DFT results

At the GGA-PBEsol level, Ti2BaSb2S [P4/mmm] (+1.6% axial strain along [001] at fixed cross-section) shows a computed band gap of 0.0 eV.

According to PET-OMat-S (machine-learned potential), In8N5P3 [P3m1] has a volume of 20 Å³ per atom.